DFT results

Formula & System & Method & Remark & Result \\
\hline
Si(001)-(2×1) with SB steps having rebonded edges and H passivation away from the reaction site & reaction B(CH3)3(g) → B(CH3)2* + CH3* (dissociative adsorption) at two neighbouring rebonded atoms at a step's foot (bare Si and bare Si), in-plane supercell area 4.73 nm² & transition-state theory on r2SCAN+rVV10 & this method missed its lab check on barriers & log10 of the rate coefficient in s⁻¹ for crossing the barrier out of the adsorbed state at 800 °C 11.6; log10 of the rate coefficient in s⁻¹ for crossing the barrier out of the adsorbed state at 1000 °C 11.8 \\
amorphous GeSe$_2$ network & reaction Se-Se + HF → Se-F + H-Se of one molecule with one Se-Se bond, at one 2.36 Å bond picked as typical, with the attacked Se bonded to 1 Se and 1 Ge, and the leaving Se to 1 Ge and 1 Se at an angle of 98° to the bond & r2SCAN+rVV10 & this method missed its lab check on reaction energies; a learned potential made the glass; the attacked bond doesn't fully break & product-state energy with the free molecule plus empty glass as the zero of energy (negative = more stable) 1.08 eV \\
amorphous InGaZnO4 of low density (4.75 g/cm³) & Ga atom (bonded to 4 O; 3.74 Å from the defect) at interstitial H (charge -1; as a hydroxyl; nearest metals Zn at 2.6 Å, In at 2.8 Å, In at 2.8 Å, Zn at 2.9 Å and Zn at 3.1 Å) & DFT-r2SCAN & not checked against measurements; a learned potential made the glass; it may ionize in a larger cell; metals trap two of the electrons, and in HSE06 such forms are almost never as stable as charge +1; without the cell's charged background, about 0.2 eV higher per unit of positive charge; with the core hole its sign may differ & initial-state Ga 1s core-level binding energy shift relative to the Ga average in the defect-free film -0.05 eV; initial-state ΔBE(Ga 1s) vs. the same atom without the defect -0.03 eV \\
free-standing (111) slab of polar orthorhombic (Pca21) HfO$_2$ with 5 cation layers & c-axis polarization, 3 HCl added to each side of the slab, in-plane cell area 45 Å² & r2SCAN+rVV10 & not checked against measurements & effective coordination number in cation layer 1, counted from the positively polarized surface 6.5; effective coordination number in cation layer 2, counted from the positively polarized surface 6.8; effective coordination number in cation layer 3, counted from the positively polarized surface 6.6; effective coordination number in cation layer 4, counted from the positively polarized surface 6.4; effective coordination number in cation layer 5, counted from the positively polarized surface 6.3 \\
β-Si$_3$N$_4$(0001) slab terminated by 6.0 NH$_2$ and 6.0 NH per square nanometer of surface & F atom (in F4H3MoN2; bonded to Mo; accepting an H bond from N) of the adsorbed product of the step N-MoF5* + N2H4 → N-MoF4(NHNH2)* + HF (earlier: MoF6 binds at N-H and loses F as HF), θ = 0.67 nm⁻² & HSE06 ΔSCF on r2SCAN+rVV10 geometries & its lab check passed, but had no case like this; the product may have lower forms & binding energy E$_b$ of the fluorine 1s level with respect to the vacuum level of the surface without adsorbates (calibrated to one measured line) 687.06 eV \\
clean rutile TiO$_2$(110) surface after O → 2 Br exchange at 3.5 O sites per nm² & 1.15 nm² slab cell & rev-vdW-DF2//r2SCAN+rVV10 & sensitive to the slab's thickness & vacuum-level shift ΔE$_{vac}$ from the unmodified surface, with the slab-interior potential as reference 0.69 eV \\
amorphous SiO$_2$ network & reaction Si-O + H2S → Si-SH + H-O of one molecule with one Si-O bond, attack at the Si of one SiO4 unit, 1.64 Å bond picked for low final-state energy, leaving O shared by 2 Si with a bridging angle of 128° & r2SCAN+rVV10 & this method missed its lab check on reaction energies; a learned potential made the glass & ΔG$_{rxn}$ (25 °C, each gas at 1 bar) 0.58 eV; ΔG$_{rxn}$ (400 °C, each gas at 1 bar) 1.18 eV; ΔG$_{rxn}$ (900 °C, each gas at 1 bar) 1.94 eV \\
the reaction acac* + N2H4* → Hacac* + NH2NH* on Rh(111) & Hacac: acetylacetone (enol), acac: acetylacetonate & rev-vdW-DF2 & - & breaking N-H bond distance at the TS 1.57 Å; oxygen-hydrogen distance in the activated complex (bond being formed) 1.08 Å; magnitude of the TS imaginary frequency with the slab atoms held fixed 289 cm⁻¹; net atomic Bader charges summed over the adsorbate in the transition state -0.67 e; ΔE$_{ZPE}$‡ for the forward reaction -0.12 eV \\
a-In-Ga-O (cation ratio In:Ga = 1:1) & O atom (bonded to 2 In and 1 Ga; to 2 In and 2 Ga without the defect; 3.89 Å from the defect) at interstitial H (charge -1; as H on metal; nearest metals Ga at 1.8 Å, In at 2.0 Å, In at 2.7 Å, In at 3.1 Å and In at 3.4 Å) & DFT-r2SCAN & not checked against measurements; a learned potential made the glass; usually not the lowest form at this charge; includes a lasting rearrangement of the glass; without the cell's charged background, about 0.2 eV higher per unit of positive charge; with the core hole its sign may differ & initial-state O 1s core-level binding energy shift relative to the O average in the defect-free film -0.56 eV; initial-state ΔBE(O 1s) vs. the same atom without the defect -0.29 eV \\
gas-phase dissociative electron attachment e⁻ + GaCp → Ga + Cp⁻ & - & PBE0-D3(BJ)//ωB97X-D3(BJ) & not checked against measurements & thermochemical threshold at 0 K 1.87 eV \\
self-trapped holes (peroxide, charge state +2) in amorphous In-Ga-O (In:Ga = 2:1) & in a few-Å radius around an O site at the VB edge (original nearest neighbors Ga 1.88 Å, In 2.09 Å, In 2.55 Å), E$_F$ at the CB edge, perfect film as reference & DFT-r2SCAN & a learned potential made the glass; not checked against measurements, and a related check on crystals missed; one site in one model & ΔE$_f$ (charge +2) 2.07 eV \\
bare Ru(0001) & C atom (bonded to H, 2 C and Mg; one of 2 alike) of intact adsorbed MgCp2, coverage 0.99 per nm² & r2SCAN ΔSCF on r2SCAN+rVV10 geometries & not checked against measurements; partly dissociated, with a bond stretched by over 18% & core-level C 1s binding-energy shift (relative to C bonded to H, 2 C and Mg in gaseous MgCp2, after adding the adsorbate-free surface's work function) -0.51 eV; initial-state part of the C 1s shift (relative to C bonded to H, 2 C and Mg in gaseous MgCp2, after adding the adsorbate-free surface's work function) 1.96 eV; final-state (screening) part of the C 1s shift (relative to C bonded to H, 2 C and Mg in gaseous MgCp2, after adding the adsorbate-free surface's work function) -2.47 eV \\